First-principles data

Crystal & Case & Theory & Remark & Result \\
\hline
substitutional Al on the Ga site at the Pd(001)/GaAs(001) interface & 1.56×10¹⁴ per cm² & r²SCAN & an idealized interface; this method failed its lab check on Si and Ge & energy relative to the main interface site (in place of Ga, in the interior of GaAs) 0.16 eV; energy relative to the main interface site (in place of Ga, in the seventh atomic layer of GaAs) 0.16 eV; energy relative to the main interface site (in place of Ga, in the third atomic layer of GaAs) 0.17 eV; energy relative to the main interface site (in place of Ga, in the first atomic layer of GaAs) 0.00 eV \\
interstitial F at the In$_{0.5}$Ga$_{0.5}$As/InP(001) interface & 1.43×10¹⁴ per cm² & HSE & - & energy relative to the main interface site (as an interstitial, in the interior of InP) 0.20 eV; energy relative to the main interface site (as an interstitial, in the interface) 0.00 eV; energy relative to the main interface site (as an interstitial, in the interior of In0.5Ga0.5As) 0.17 eV \\
W in place of Ti at the interface of Ti5Si3(0001) on Si(111) & 1.95×10¹⁴ per cm² & r²SCAN & an idealized interface; this method failed its lab check & electron barrier 0.47 eV; hole barrier 0.31 eV \\
crystalline Ru$_3$Ta deposited on a-Al$_2$O$_3$, with 2 interfacial O atoms per nm² & - & r²SCAN & a learned potential made the glass; this method failed its lab check & effective work function 4.688 eV \\
amorphous-SiO$_2$/mostly crystalline HfO$_2$ interface with an oxide layer of Al and Ca in a 75:25 ratio & - & r²SCAN & a learned potential made the glass & threshold shift -0.211 V; added thickness 1.964 Å; energy per cation from its crystalline oxide 0.080 eV \\
Nb$_3$Si$_2$(111) [P4/mbm]/AlNbO$_4$(20$\bar{1}$) [C2/m] interface & - & r²SCAN+rVV10 & - & shortest distance across 2.09 Å; interface dipole 1.45 eV \\
Ti$_2$N/AlGaN$_2$(0001) & - & r²SCAN with HSE06 band edges & this method failed its lab check & electron barrier 1.17 eV; hole barrier 3.02 eV \\
Ag(111) on B-ended TaB2(0001) (aluminium diboride structure) & - & r²SCAN+rVV10 & - & work of separation 2.09 J/m²; work of adhesion (at most twice the metal's surface energy) 2.09 J/m²; contact angle 46 degrees; spacing 2.27 Å \\
WSe$_2$(0001) [P6$_3$/mmc] on a KMgH$_3$(100) [Pm$\bar{3}$m] substrate & - & r²SCAN+rVV10 with HSE06 band edges & - & valence offset (film less substrate) -0.29 eV; conduction offset (film less substrate) -2.49 eV \\
crystalline Ru$_3$Tl deposited on a-HfO$_2$ & - & r²SCAN with HSE06 band edges & a learned potential made the glass; doubtful & hole barrier 3.441 eV \\
SiO$_2$(10$\bar{1}$0) [P3$_2$21]/NiSi$_2$(110) [Fm$\bar{3}$m] interface & - & r²SCAN+rVV10 & this method missed its lab check & electronic permittivity of the film along the normal 2.43 \\
Pd(110) [Fm$\bar{3}$m]/La$_2$Hf$_2$O$_7$(110) [Fd$\bar{3}$m] interface & - & r²SCAN+rVV10 & - & shortest distance across 2.02 Å; interface dipole 1.39 eV \\